Formula; Symmetry; Theory; Remark; Total magnetic moment per atom [μB/atom]
Ge7Te8; P-3m1; r2SCAN; -; 0.00
SnGe3B12; Ima2, No. 46; HSE06; -; 0.00
ZnPtO2; C2/m, No. 12; HSE06; -; 0.00
Ge4Mo3N9; P-6m2, No. 187; r2SCAN; -; 0.00
Sn8Si4TeSe5S10; P1, No. 1; r2SCAN; -; 0.00
SmBiAl2Mo2O12; P21; r2SCAN+U; 4f moments left out; 0.00
Ag2Mg5Cd3I18; C2, No. 5; r2SCAN+rVV10; -; 0.00
BaSr3In5Ga3Ge15; R3; r2SCAN; -; 0.00
K2Pd3PtSe6; P-3m1, No. 164; r2SCAN+rVV10; -; 0.00
ZnBe2N2; I4/mmm, No. 139; r2SCANh; -; 0.00
LiCuSb; F-43m, No. 216; PBEsol; -; 0.00
Cs3In10Sb7; Cc, No. 9; r2SCAN+rVV10; -; 0.00